DFT results

wurtzite aluminum nitride, substitutional Os on the Al site, net spin 1 μB at charge +2 and 0 μB at charge +1 | DD-r2SCAN | mass-weighted structural difference ΔQ = (Σ mi ΔR_i²)^½ between charge states +2 and +1 1.49 amu^½ Å | largest shift in atomic position between the relaxed +2 and +1 charge states 0.09 Å
low quartz (silica), defect pair of substitutional C on the O site and Li at an interstitial site, net spin 1 μB at charge +2 and 2 μB at charge +1, in a metastable form at charge +1 | HISS (remark: one charge is never the lowest (negative U); the pair isn't bound at some charges) | mass-weighted structural difference ΔQ = (Σ mi ΔR_i²)^½ between charge states +2 and +1 9.30 amu^½ Å | largest shift in atomic position between the relaxed +2 and +1 charge states 1.07 Å
BN (F-43m), vacancy of N, net spin 1 μB at charge 0 and 0 μB at charge -1 | HSE06 | mass-weighted structural difference ΔQ = (Σ mi ΔR_i²)^½ between charge states 0 and -1 1.64 amu^½ Å | largest shift in atomic position between the relaxed 0 and -1 charge states 0.23 Å
4H-SiC (P63mc), P on C's site next to interstitial C, on the hexagonal site of C, net spin 0 μB at charge +3 and 1 μB at charge +2, in a metastable form at charge +2 | DD-r2SCAN (remark: it has rearranged away from the named sites; the pair isn't bound at some charges) | mass-weighted structural difference ΔQ = (Σ mi ΔR_i²)^½ between charge states +3 and +2 1.50 amu^½ Å | largest shift in atomic position between the relaxed +3 and +2 charge states 0.20 Å
silicon-I, defect pair of a substitutional Bi atom and the Si self-interstitial, net spin 0 μB at charge +1 and 1 μB at charge 0, in a metastable form at charge +1 | HSE06 (remark: it has rearranged away from the named sites) | mass-weighted structural difference ΔQ = (Σ mi ΔR_i²)^½ between charge states +1 and 0 1.46 amu^½ Å | largest shift in atomic position between the relaxed +1 and 0 charge states 0.08 Å
IGZO (P2/m, monoclinic), defect pair of substitutional Al on the Zn site and a Ga-site vacancy, with its cations ordered, net spin 1 μB at charge +1 and 0 μB at charge 0 | DD-r2SCAN (remark: one charge is never the lowest (negative U)) | mass-weighted structural difference ΔQ = (Σ mi ΔR_i²)^½ between charge states +1 and 0 3.58 amu^½ Å | largest shift in atomic position between the relaxed +1 and 0 charge states 0.30 Å
α-alumina (R-3c, rhombohedral), substitutional As on the Al site, net spin 1 μB at charge -1 and 0 μB at charge -2 | HSE06 | mass-weighted structural difference ΔQ = (Σ mi ΔR_i²)^½ between charge states -1 and -2 2.87 amu^½ Å | largest shift in atomic position between the relaxed -1 and -2 charge states 0.34 Å
monoclinic HfO2 (P21/c), Lu on Hf's site next to Lu on Hf's site, net spin 0 μB at charge 0 and 1 μB at charge -1, in a metastable form at charge -1 | HSE06 (remark: one charge is never the lowest (negative U)) | mass-weighted structural difference ΔQ = (Σ mi ΔR_i²)^½ between charge states 0 and -1 7.69 amu^½ Å | largest shift in atomic position between the relaxed 0 and -1 charge states 1.52 Å